At the r2SCAN on PBEsol geometries level, a random distribution of Ni on the Al sublattice of aluminum (Fm-3m, No. 225) (2.9 defects per 100 lattice sites) shows an approx. Al share of PDOS(E_F) of 82 % and an approx. Ni share of PDOS(E_F) of 18 %.
According to r2SCAN on PBEsol geometries, randomly placed Ta atoms on Sc sites in Al3Sc (Pm-3m) (5.8 per 100 lattice sites, or 23% of the Sc sites) has an approx. Sc share of PDOS(E_F) of 45 %, an approx. Al share of PDOS(E_F) of 28 % and an approx. Ta share of PDOS(E_F) of 28 %.